First-principles data

PBEsol+DMFT predicts that Mo2AlC MAX phase has a largest lasting moment of a d shell in the paramagnet of 0.097 μB, a largest instantaneous moment of a d shell of 1.743 μB and a mass enhancement of the quasiparticles of 1.105. PBEsol on HSE06 bands + spin-orbit coupling gives Al1 B2 Ga1 N4 (Pm) (biaxial ε_∥ = +3%, (010) plane) an electron mobility at 300 K (mean over directions) of 38.64 cm²/(V s), an electron mobility at 300 K (in the strained plane, on average) of 46.61 cm²/(V s), an electron mobility at 300 K (normal to the strained plane) of 22.70 cm²/(V s), a hole mobility at 300 K (mean over directions) of 103.3 cm²/(V s), a hole mobility at 300 K (in the strained plane, on average) of 33.26 cm²/(V s) and a hole mobility at 300 K (normal to the strained plane) of 243.4 cm²/(V s). DFT-PBEsol predicts that Al6 O12 Te1 (R-3) has a bulk modulus of 221 GPa. DFT-HSE06 predicts that C54-titanium disilicide (biaxial ε_∥ = -3.6%, (001) plane) has a theoretical band gap of 0.00 eV. Measurements on unstrained TiSi2 (face-centred orthorhombic, Fddd) find a band gap of 0 eV (a metal, no gap). PET-OMat-S (machine-learned potential) gives Bi1 Ti2 (I4/mmm) (biaxial ε_∥ = +2%, (100) plane) an energy relative to the unstrained cell of 5.100 meV/atom and a mean in-plane stress, positive in tension of 1.882 GPa. MS-B86bl predicts that Ag1 Ga2 Ge1 (P4/mmm) (lattice parameters set to MgGa2Ge values) has a density of states within about 0.2 eV of the Fermi level of 0.362 states/eV per atom. DFT-r2SCAN gives magnesium fluorotitanate (Fm-3m) (remark: doubtful) a hole mass (harmonic mean over directions) of 3.092 m_e. DFT-r2SCAN gives strontium superoxide (P2/m) a formation energy of -0.99 eV/atom. PET-OMAD-S (machine-learned potential) predicts that Cu2 Na1 Se4 V1 (P-42m) has a lowest optical phonon at the zone centre (negative if imaginary) of 56.43 cm⁻¹. DFT-r2SCAN predicts that Al2 Mn1 V1 (F-43m) has a hole mass (harmonic mean over directions) of 0.511 m_e. DFT (LDA) predicts that Be1 Cd1 Hg1 Se3 (Imm2) has a theoretical band gap of 0.26 eV. PBE0-1/3 gives Cd2 Mg1 O4 Zn1 (Pm) a volume of 13.8 Å³/atom.